A neutral Ta monovacancy (V$_{Ta}$) in S2 Se2 Ta1 W1 (P$\bar{6}$m2) (24-site supercell, all Δμ = 0 relative to the elemental phases) was studied in SevenNet-l3i5 (machine-learned potential) (remark: doubtful: it includes the strain energy of another functional's geometry), where its defect formation energy equals 4.8 eV.